Crystal; Symmetry; System; Method; Result
Ti5Si4; P4_12_12; Hf_Ti (14-fold site), 1 of 20 replaced; r2SCAN; average DOS within approximately ±0.4 eV of the Fermi level 0.593 states/eV per atom
SrPd2Al; Pmmn; -; r2SCAN; average DOS within approximately ±0.2 eV of the Fermi level 0.315 states/eV per atom